First-principles data

## HfTi2Se6, sheet, on the lattice of HfZr2Se6
DFT-PBEsol results
IP: 5.50 eV